Calculated properties

At the sX-LDA level, RbBe4As3 (P4/mmm) (on the lattice of CsBe4As3) shows a calculated smallest direct gap of 1.233 eV.
According to r²SCAN+rVV10, trigonal MoW₂Se₃Te₃ (P3m1) (P = 1 GPa) has a relative volume change of -2.420 %.
At the GGA-PBEsol level, Np2Rh2Zn (P4/mbm) shows an elastic modulus C13 of 120.5 GPa, an elastic modulus C33 of 192.1 GPa, an elastic modulus C44 of 35.44 GPa, a largest single-site spin moment (m_max) of 3.078 μ_B, a ν_H of 0.390 and a longitudinal acoustic velocity (polycrystalline average) of 3.592 km s⁻¹.
According to GFN1-xTB (tight binding), cubic Pt₇Pb (Fm-3m) (-1% (110) biaxial strain) has an average volume per atom of 17.7 Å³ per atom.